DFT results

Formula, System, Functional, Remark, Ligand uptake energy (negative = exothermic) [eV]
α-AlF3(01-12) at its sixfold site, "reaction Al(HCOO)2* + F* + HCOOH(g) → Al(HCOO)3* + HF(g) at a top Al atom (originally bonded to 6 F), 1.92 nm² cell", ωB97M-V//r2SCAN+rVV10, not checked against measurements; a state may be metastable, 0.16
anatase TiO₂(101) fluorinated to 10.3 F per nm², "reaction Ti(HCOO)* + F* + HCOOH(g) → Ti(HCOO)2* + HF(g) at a top Ti atom (originally bonded to 4 O and 2 F), 1.16 nm² cell", HSE06-D3(BJ)//r2SCAN+rVV10, not checked against measurements, 0.46
fluorine-passivated β-Ga₂O₃(010) with 11.6 fluorine atoms per nm², "reaction Ga(tfac)2* + F* + Htfac(g) → Ga(tfac)3* + HF(g) (tfac = trifluoroacetylacetonate) at a top Ga atom (originally bonded to 3 F and 2 O), 1.37 nm² cell", ωB97M-V//r2SCAN+rVV10, "not checked against measurements; a state may be metastable; crowded by its periodic images; the surface is metastable, as it has a lower form", 0.53
fluorinated monoclinic HfO₂(1̄11) surface at a F coverage of 18.3 nm⁻², "reaction HfCl3* + F* + SiCl4(g) → HfCl4* + SiFCl3(g) at a top Hf atom (originally bonded to 6 F; already out on the surface, 6.3 Å from its lattice site), in a rebuilt form of the surface, 1.31 nm² cell", HSE06-D3(BJ)//r2SCAN+rVV10, "not checked against measurements; a state may be metastable; includes a rearrangement of the surface; the surface has many rebuilt forms, and lower ones may exist; the surface is metastable, as it has a lower form", -0.07
bare bixbyite Y2O3(111), "reaction Y* + CH3OH(g) → Y(OCH3)* + H* (on O) at a top Y atom (originally bonded to 5 O), 1.94 nm² cell", r2SCAN+rVV10, not checked against measurements; a state may be metastable, -2.29
"GaN(0001), with three Cl for every four top Ga atoms", "reaction Ga* + Cl* + CH3OH(g) → Ga(OCH3)* + HCl(g) at a top Ga atom (originally bonded to 3 N and 2 Cl), 1.05 nm² cell", rev-vdW-DF2//r2SCAN+rVV10, not checked against measurements; the polar slab has an unscreened field, 0.03
(0001) surface of LaF₃, "reaction La(dmae)* + F* + Hdmae(g) → La(dmae)2* + HF(g) (dmae = 2-dimethylaminoethoxide) at a top La atom (originally bonded to 9 F), 1.33 nm² cell", r2SCAN+rVV10, not checked against measurements; a state may be metastable; crowded by its periodic images, -0.01
a-HfOF₂, "reaction Hf(PMe3)* + PMe3(g) → Hf(PMe3)2* at a top Hf atom (originally bonded to 6 F), 1.39 nm² cell", r2SCAN+rVV10, not checked against measurements; a state may be metastable; one site of one small amorphous model, -1.22
β-ZrF₄(100) with one additional formula unit of ZrF₄, "reaction ZrBr* + F* + HBr(g) → ZrBr2* + HF(g) at the added Zr atom (originally bonded to 6 F), 1.54 nm² cell", r2SCAN+rVV10, not checked against measurements, 0.23
fluorinated rutile SnO₂(110) slab with 9.3 surface F per nm², "reaction Sn(OCH3)* + F* + Si(CH3)3(OCH3)(g) → Sn(OCH3)2* + SiF(CH3)3(g) at a top Sn atom (originally bonded to 5 O and 1 F), 1.29 nm² cell", HSE06-D3(BJ)//r2SCAN+rVV10, not checked against measurements; a state may be metastable; sensitive to the slab's thickness, 1.18
MgF2(110), "reaction Mg* + F* + H(Me2amd)(g) → Mg(Me2amd)* + HF(g) (Me2amd = N,N'-dimethylacetamidinate) at a top Mg atom (originally bonded to 5 F), 1.58 nm² cell", r2SCAN+rVV10, not checked against measurements, 0.41
(111) surface of CaF₂, "reaction CaH* + F* + H2(g) → CaH2* + HF(g) at a top Ca atom (originally bonded to 7 F), 1.52 nm² cell", ωB97M-V//r2SCAN+rVV10, not checked against measurements, 2.43
bare CoO(100), "reaction CoCl2(PMe3)* + PMe3(g) → CoCl2(PMe3)2* at a top Co atom (originally bonded to 5 O), 1.42 nm² cell", rev-vdW-DF2//r2SCAN+rVV10, not checked against measurements; includes a rearrangement of the surface; its electronic state is in doubt, -0.78
5-coordinated surface site of GaF₃ (011̄2), "reaction Ga* + THF(g) → Ga(THF)* at a top Ga atom (originally bonded to 5 F), 2.01 nm² cell", rev-vdW-DF2//r2SCAN+rVV10, not checked against measurements, -1.64
CdF2(111), "reaction CdI* + F* + SiI4(g) → CdI2* + SiFI3(g) at a top Cd atom (originally bonded to 7 F), 1.50 nm² cell", HSE06-D3(BJ)//r2SCAN+rVV10, not checked against measurements; a state may be metastable, -1.72
(001) surface of SnF₄, "reaction Sn(CH3COO)2* + F* + CH3COOH(g) → Sn(CH3COO)3* + HF(g) at a top Sn atom (originally bonded to 6 F), 1.65 nm² cell", RPBE//r2SCAN+rVV10, not checked against measurements, -0.01
"fluorinated alpha-Al₂O₃(0001), 10.2 F/nm²", "reaction Al* + F* + SiCl4(g) → AlCl* + SiFCl3(g) at a top Al atom (originally bonded to 3 F and 3 O), in a rebuilt form of the surface, 1.37 nm² cell", HSE06-D3(BJ)//r2SCAN+rVV10, "not checked against measurements; the surface has many rebuilt forms, and lower ones may exist", -0.57
Cl-terminated (1̄11) surface of monoclinic HfO₂ with 9.2 Cl atoms per nm², "reaction Hf(OH)2* + Cl* + H2O(g) → Hf(OH)3* + HCl(g) at a top Hf atom (originally bonded to 4 O and 3 Cl), 1.31 nm² cell", r2SCAN+rVV10, not checked against measurements; a state may be metastable; includes the strain of a crowded layer; may include a rearrangement of the surface, -0.09
pristine bixbyite In₂O₃(111) surface, "reaction InCl3(PMe3)* + PMe3(g) → InCl3(PMe3)2* at a top In atom (originally bonded to 5 O), 1.78 nm² cell", HSE06-D3(BJ)//r2SCAN+rVV10, not checked against measurements; a state may be metastable, -0.97
adatom on Ni(111), "reaction Ni(PF3)2* + PF3(g) → Ni(PF3)3* at the added Ni atom (originally bonded to 3 Ni), 1.30 nm² cell", rev-vdW-DF2//r2SCAN+rVV10, not checked against measurements; a state may be metastable, -1.04
(101̄4) surface of FeCl₂, "reaction Fe* + Cl* + Hhfac(g) → Fe(hfac)* + HCl(g) at a top Fe atom (originally bonded to 5 Cl), 1.50 nm² cell", RPBE//r2SCAN+rVV10, not checked against measurements; its electronic state is in doubt, 0.86
(101̄0) surface of LaCl₃, "reaction La* + NMe3(g) → La(NMe3)* at a top La atom (originally bonded to 8 Cl), 1.96 nm² cell", HSE06-D3(BJ)//r2SCAN+rVV10, not checked against measurements, -1.02
(011̄2) surface of InF₃, "reaction In* + F* + Hacnac(g) → In(acnac)* + HF(g) (acnac = 4-iminopent-2-en-2-olate) at a top In atom (originally bonded to 6 F), 1.17 nm² cell", HSE06-D3(BJ)//r2SCAN+rVV10, not checked against measurements, -0.48
YF₃(010) surface with one added formula unit of YF₃, "reaction Y* + F* + CH4(g) → Y(CH3)* + HF(g) at the added Y atom (originally bonded to 6 F), 1.66 nm² cell", r2SCAN+rVV10, not checked against measurements, 2.80
(101̄4) surface of MnCl₂, "reaction Mn* + Cl* + iPrOH(g) → Mn(OiPr)* + HCl(g) at a top Mn atom (originally bonded to 5 Cl), 1.58 nm² cell", ωB97M-V//r2SCAN+rVV10, not checked against measurements, 0.44
β-ZrF4(100), "reaction Zr* + F* + Hacnac(g) → Zr(acnac)* + HF(g) (acnac = 4-iminopent-2-en-2-olate) at a top Zr atom (originally bonded to 6 F), 1.54 nm² cell", ωB97M-V//r2SCAN+rVV10, not checked against measurements, -1.07